{"compound": "defect of charge +2 consisting of holes self-trapped as a peroxide in an amorphous oxide of indium, gallium and zinc in the atomic ratio 3:2:1", "system": "mean over sites at the top of the valence band, Fermi level at the conduction band minimum, against the perfect film", "method": "HISS", "remark": "a learned potential made the glass; not checked against measurements, and a related check on crystals missed", "formation energy of the defect in the +2 charge state [eV]": 4.07}
{"compound": "CH2NC adsorbed on Ni-terminated δ-Ni2Si(100) (axes b < a < c)", "method": "rev-vdW-DF2", "remark": "this method missed its lab check", "formation energy relative to CH4(g), NH3(g) and H2(g) [eV]": 3.27}
{"compound": "atomic C adsorbed on Co/Si-terminated CoSi(100) precovered with 15.4 Si per nm²", "system": "1.17 nm² cell", "method": "optB88-vdW//rev-vdW-DF2", "remark": "the same calculation in rev-vdW-DF2 missed its lab check on clean surfaces; the surface itself rearranges", "formation energy relative to CH4(g) and H2(g) [eV]": 1.42, "change in adsorbate binding energy from the clean surface (positive = weakened, negative = strengthened) [eV]": -1.10}
{"compound": "nitrogen substituting for oxygen in amorphous indium gallium zinc oxide (In:Ga:Zn = 4:2:3)", "system": "at an O site originally bonded to Ga at 1.82 Å, Zn at 1.97 Å, Zn at 2.02 Å, In at 2.26 Å, Fermi level at the conduction band minimum, against ½N2 and ½O2", "method": "HISS", "remark": "a learned potential made the glass; not checked against measurements, and a related check on crystals missed; a single hole may be bound too weakly; one site in one model", "formation energy of the defect in the 0 charge state [eV]": 5.34}
{"compound": "interstitial F in amorphous In-Ga-Zn oxide (In:Ga:Zn = 2:1:3)", "system": "at a site where it rests at charge -1 as a fluoride ion, with F bonded to Ga at 1.86 Å, In at 2.23 Å, Fermi level at the conduction band minimum, against ½F2", "method": "HISS", "remark": "a learned potential made the glass; not checked against measurements; one site in one model", "formation energy of the defect in the -1 charge state [eV]": -3.76}
{"compound": "an interstitial H2 molecule in amorphous Ga2O3", "system": "mean over sites beside voids, Fermi level at the conduction band minimum, against H2 gas", "method": "HSE06 (relaxed in HSE06)", "remark": "a learned potential made the glass; not checked against measurements", "defect formation energy for undissociated H2 at charge 0 [eV]": 0.22}
{"compound": "CH2NCH2/Ir(111)", "method": "optB88-vdW//rev-vdW-DF2", "remark": "the same calculation in rev-vdW-DF2 missed its lab check", "formation energy relative to CH4(g), NH3(g) and H2(g) [eV]": 1.85}
{"compound": "interstitial oxygen in low-density amorphous InGaZnO4 (5.24 g/cm³)", "system": "at a site where it rests at charge 0 as a peroxide ion, with O bonded to Ga at 1.99 Å, In at 2.21 Å, and O bonded to Zn at 2.07 Å, In at 2.25 Å, Zn at 2.29 Å, Fermi level at the conduction band minimum, against ½O2", "method": "HSE06", "remark": "a learned potential made the glass; not checked against measurements, and a related check on crystals missed; one site in one model", "formation energy of the defect in the 0 charge state [eV]": 0.81}
{"compound": "SiBr/W(110)", "method": "RPBE//rev-vdW-DF2", "remark": "the same calculation in rev-vdW-DF2 missed its lab check", "formation energy relative to SiH4(g), HBr(g) and H2(g) [eV]": -2.23}
{"compound": "atomic Al adsorbed on Al-terminated θ-CuAl2(001) precovered with 10.9 O per nm²", "system": "1.46 nm² cell", "method": "optB88-vdW//rev-vdW-DF2", "remark": "the same calculation in rev-vdW-DF2 missed its lab check on clean surfaces; the surface itself rearranges; the layer has a lower arrangement that the search missed; may include a further rebuilding of the surface", "formation energy referenced to solid Al [eV]": -0.83, "change in adsorbate binding energy from the clean surface (positive = weakened, negative = strengthened) [eV]": -0.83}
{"compound": "CH3CHCHC(ads) on TiN(100) with N/Ti termination", "method": "r2SCAN+rVV10//rev-vdW-DF2", "remark": "the same calculation in rev-vdW-DF2 missed its lab check", "formation energy relative to CH4(g) and H2(g) [eV]": 5.32}
{"compound": "Rh(cod) adsorbed on Rh(111)", "system": "cod: 1,5-cyclooctadiene", "method": "RPBE//rev-vdW-DF2", "remark": "the same calculation in rev-vdW-DF2 missed its lab check", "formation energy (reference species: Rh(s), CH4(g), H2(g)) [eV]": 9.04}
{"compound": "CHCHCC/Mo(111)", "method": "optB88-vdW//rev-vdW-DF2", "remark": "the same calculation in rev-vdW-DF2 missed its lab check", "formation energy relative to CH4(g) and H2(g) [eV]": 3.39}
{"compound": "F at an interstitial site in amorphous In-Ga-Zn oxide (In:Ga:Zn = 1:1:2 at. ratio)", "system": "mean over sites, Fermi level at the conduction band minimum, against ½F2", "method": "HISS", "remark": "a learned potential made the glass; not checked against measurements", "formation energy of the defect in the -1 charge state [eV]": -3.79}
{"compound": "V_OH defect (one H inside an O vacancy) in a-In-Ga-Zn-O with In:Ga:Zn = 1:2:1", "system": "mean over 3 sites with 1 In + 2 Ga + 1 Zn around the site, Fermi level at the conduction band minimum, against ½O2 and ½H2", "method": "HSE06", "remark": "a learned potential made the glass; not checked against measurements; some of its traps are shallow in r2SCAN, and may ionise in a larger cell", "formation energy of the defect in the -1 charge state [eV]": 4.73}
{"compound": "interstitial hydrogen near the interface between amorphous HfO2 and the underlying amorphous InGaZnO4", "system": "1.0 Å into the amorphous InGaZnO4 from interface 2, bonded to 1 O at charge +1, bonded to 1 Hf + 1 In at charge -1, Fermi level at the VBM of amorphous InGaZnO4, against H2 molecules", "method": "HISS", "remark": "one site in one model; not checked against measurements", "formation energy, charge state +1 [eV]": -4.28}
{"compound": "fluorine substituting for oxygen in amorphous indium gallium zinc oxide (In:Ga:Zn = 10:1:1)", "system": "at an O site originally bonded to Zn at 1.97 Å, In at 2.13 Å, Ga at 2.15 Å, In at 2.21 Å, Fermi level at the conduction band minimum, against ½F2 and ½O2", "method": "r2SCAN", "remark": "a learned potential made the glass; not checked against measurements; one site in one model", "formation energy of the defect in the +1 charge state [eV]": -1.82}
{"compound": "a-In2O3:F_i", "system": "at a site where it rests at charge -1 as a fluoride ion, with F bonded to In at 2.20 Å, In at 2.31 Å, Fermi level at the conduction band minimum, against ½F2", "method": "r2SCAN", "remark": "a learned potential made the glass; not checked against measurements; one site in one model", "formation energy of the defect in the -1 charge state [eV]": -2.95}
{"compound": "Co(CO)2(ads) on CoAl(110) with Al/Co termination", "method": "RPBE//rev-vdW-DF2", "remark": "the same calculation in rev-vdW-DF2 missed its lab check", "reaction energy to form it from solid cobalt and gaseous CH4, H2O and H2 [eV]": 3.02}
{"compound": "adsorbed SiFI2 on Si-terminated tetragonal MoSi2(112)", "method": "rev-vdW-DF2", "remark": "this method missed its lab check", "formation energy w.r.t. HF(g) + SiH4(g) + HI(g) + H2(g) [eV]": -3.93}
{"compound": "CH3N(C)CH2CNCH3/Ni(111)", "method": "r2SCAN+rVV10//rev-vdW-DF2", "remark": "the same calculation in rev-vdW-DF2 missed its lab check", "formation energy relative to CH4(g), NH3(g) and H2(g) [eV]": 5.78}
{"compound": "SiH2SiH2 adsorbed on Si-terminated ZrSi2(021) (axes c < a < b)", "method": "r2SCAN+rVV10//rev-vdW-DF2", "remark": "the same calculation in rev-vdW-DF2 missed its lab check", "formation energy relative to SiH4(g) and H2(g) [eV]": -2.12}
{"compound": "NH2NH adsorbed on O-precovered Ru(0001) with 11.8 O atoms per nm²", "system": "1.02 nm² cell", "method": "optB88-vdW//rev-vdW-DF2", "remark": "the same calculation in rev-vdW-DF2 missed its lab check on clean surfaces", "formation energy relative to NH3(g) and H2(g) [eV]": 0.70, "change in adsorbate binding energy from the clean surface (positive = weakened, negative = strengthened) [eV]": 0.62}
{"compound": "F on O's site in amorphous Ga-Zn oxide (Ga:Zn = 1:5)", "system": "at an O site originally bonded to Ga at 1.81 Å, Zn at 1.86 Å, Zn at 1.92 Å, Fermi level at the conduction band minimum, against ½F2 and ½O2", "method": "DD-PBE0", "remark": "a learned potential made the glass; not checked against measurements; one site in one model", "formation energy of the defect in the +1 charge state [eV]": -0.26}